Task: estimate the r2SCAN+U result for barium nickel titanium oxide (Ba<sub>2</sub>NiTiO<sub>6</sub>) (space group P-3m1).
Answer: density 5.66 g/cm³ and energy above competing phases 69 meV/atom

Task: estimate the r²SCAN result for titanium nitride (Ti<sub>27</sub>N<sub>28</sub>) (space group P-3m1).
Answer: density 5.36 g/cm³, energy above competing phases 35 meV/atom, cohesive energy 6.62 eV/atom and states at Fermi level 0.41 per eV per atom

Task: estimate the r²SCAN result for Hf2Ta4Al7 (space group R-3m) (remark: the magnetic order is undecided).
Answer: net moment 0.04 μB per atom

Q: What does HSE give for CuLiS<sub>3</sub>Si (space group Cc)?
A: The computed least direct gap is 3.29 eV.

Q: What does r2SCAN+rVV10 give for a (10-10) slab of CdClHS (space group P6<sub>3</sub>mc) (atoms: as cut)?
A: The semilocal ionisation energy is 7.13 eV and the semilocal electron affinity is 4.16 eV.

Task: estimate the r²SCAN result for a (01-12) slab of nickel vanadium oxide (NiV<sub>3</sub>O<sub>6</sub>) (space group R3).
Answer: surface energy 1.30 J/m²

Q: What does GGA-PBEsol give for thallium bismuth oxide (TlBi<sub>12</sub>O<sub>20</sub>) (space group I23)?
A: The shear modulus is 33 GPa and the Young's modulus is 84 GPa.

Q: What does r2SCAN+U give for a (001) slab of strontium copper molybdenum oxide (Sr<sub>3</sub>Cu<sub>2</sub>Mo<sub>4</sub>O<sub>16</sub>) (space group P1)?
A: The adsorption energy of H2O on a metal or metalloid ion is -0.95 eV, the adsorption energy of CO on a metal or metalloid ion is -1.24 eV and the adsorption energy of CO on a metal or metalloid ion less that of H2O is -0.29 eV.

Task: estimate the r²SCAN result for BKO<sub>5</sub>Te (space group Pna2<sub>1</sub>).
Answer: density 4.41 g/cm³, energy above competing phases -19 meV/atom and cohesive energy 4.72 eV/atom

Q: What does r2SCANh give for RhTa7Nb7ReO40 (space group Cm)?
A: The computed band gap with spin-orbit coupling is 1.62 eV, the density is 4.79 g/cm³ and the energy above competing phases is 106 meV/atom.

Q: What does HSE06+D3 give for AsBa<sub>2</sub>F (space group Pnma)?
A: The energy of formation is -2.29 eV per atom.

Q: What does r2SCAN+U give for a neutral Ni vacancy in σ-Ni2P2O7 (space group P21/c)?
A: The change of the net moment by a vacancy is 1.97 μB.

Task: estimate the r²SCAN result for BaLa<sub>2</sub>N<sub>40</sub>Si<sub>28</sub> (space group P1).
Answer: shear modulus 104 GPa and Young's modulus 258 GPa

Q: What does HSE give for potassium tin oxide (K<sub>2</sub>Sn<sub>2</sub>O<sub>3</sub>) (space group Pmmn)?
A: The computed least direct gap is 1.76 eV and the computed band gap with spin-orbit coupling is 1.67 eV.

Task: estimate the r²SCAN result for strontium iridium oxide (Sr<sub>7</sub>Ir<sub>4</sub>O<sub>15</sub>) (space group R32).
Answer: volume 14.0 Å³ per atom

Q: What does HSE give for lithium barium copper arsenide (Li<sub>3</sub>Ba<sub>4</sub>CuAs<sub>4</sub>) (space group P6<sub>3</sub>/mmc)?
A: The computed band gap is 1.06 eV.